First-principles data

rev-vdW-DF2 predicts that (CH3)3CNH2(ads) on CH2CHCH2-precovered Mo(110) with a CH2CHCH2 areal density of 2.7 × 10^14 cm⁻² (1.12 nm² cell) has a shortest N–Mo bond length between adsorbate and surface of 2.37 Å, a max. C-C bond length (adsorbate) of 1.54 Å and an intramolecular C–N bond length of the adsorbed species of 1.51 Å.